Calculated properties

La₂Mn₂O₃Te₂ in I4/mmm, (100)-plane biaxial strain: -0.8% by PBEsol (remark: doubtful: the result may have an error that comes from the set-up or the analysis) → largest on-site spin moment 3.707 μB